Simulation summary

## NbAlO4 [P2/c, no. 13], +1% biaxial strain parallel to (100)
G0W0+BSE results
ground-state direct-exciton binding energy: 0.686 eV
photon energy of the first optically allowed exciton resonance: 4.438 eV
refractive index n at 589 nm with electron-hole interaction: 2.276

## V2SrO6 [C2/m, no. 12]
HSE06+BSE results
ground-state direct-exciton binding energy: 2.075 eV
photon energy of the first optically allowed exciton resonance: 2.859 eV